Calculated properties

[HISS] Co₂NiAl₃ intermetallic (P3m1): total magnetic moment per atom = 0.56 μ_B/atom
[r²SCAN] KReClF₅ (I4mm) (remark: doubtful): calculated band-gap energy = 0.44 eV
[HSE06] Y₅AsSb₄ (I4/mmm), (100) surface plane, 4.3-Å-thick slab: calculated min. direct gap = 1.594 eV
[HSE06] Ga₈N₂As₃PSb₂ (C2): calculated band-gap energy = 1.15 eV
[PBEsol] YBiO₄ (yttrium bismuth oxide) (C2/c): bulk modulus B0 = 136 GPa
[MACE-MPA-0 (machine-learned potential)] L10 CoPt (P4/mmm), Au substituting for Co, 1 in 16: substitution energy E_sub = 0.74 eV
[LDA] Hf2PdNi3Al2 (P3m1), (11-20) surface, 10.2 Å film: average DOS within approximately ±0.2 eV of the Fermi level = 0.701 states/eV per atom
[HSE12s] gallium diiodide (C2), (100) surface plane, 12.4-Å-thick slab (remark: doubtful: it includes the strain energy of another functional's geometry): surface energy = 0.03 J m⁻²
[HSE06] Ca2Cu2Ga (Immm), (100) surface, 8.5 Å film: calculated band-gap energy = 0.00 eV
[vdW-DF3-opt1] Rh₂Au₃Zn₄ intermetallic (P3̄m1) (remark: doubtful: it includes the strain energy of another functional's geometry): formation energy from the elements = -0.27 eV/atom
[r²SCAN] La₂Ag₂SiSn (P3m1), Nᵢ×, simulation box of 24 atoms: average DOS within approximately ±0.4 eV of the Fermi level = 0.294 states/eV per atom
[SOGGA] Ca₅Ir₃O₁₂ (calcium iridium oxide) (P6̄2m), Sn_Ir, sublattice concentration 1/6: average DOS within approximately ±0.4 eV of the Fermi level = 0.538 states/eV per atom
[r2SCAN+SOC] Ta₂MoPt intermetallic (P4/mmm): average DOS within approximately ±0.4 eV of the Fermi level = 0.751 states/eV per atom
[BEEF-vdW] Rb2LiCdF6 (Fm-3m): average DOS within approximately ±0.4 eV of the Fermi level = 0.649 states/eV per atom
[r²SCAN] SnSb₃ (tin antimonide) (R3̄m), (0001) surface plane, 11.0-Å-thick slab: mean distance to the closest neighbouring atom = 2.883 Å, extent of the slab's atomic coordinates along the surface normal = 9.411 Å, shortest interatomic distance d_min = 2.848 Å
[PBEsol] Al5GaP2As4 (C2): transverse sound velocity vt of the polycrystalline aggregate = 2.827 km s⁻¹, Debye temperature from elastic wave velocities = 363.7 K